First-principles data

- pristine monoclinic HfO2(001), Cl atom (bonded to Hf of the surface) of reacted Cl2 (split into Cl (on Hf) and Cl (on O)), coverage = 0.95/nm2: HSE06 ΔSCF on r2SCAN+rVV10 geometries (remark: not checked against measurements; the surface is metastable, as it has a lower form; other products may be lower) chemical shift ΔEb of the chlorine 2p3/2 binding energy relative to chlorine bonded to chlorine in Cl2 vapour -3.82 eV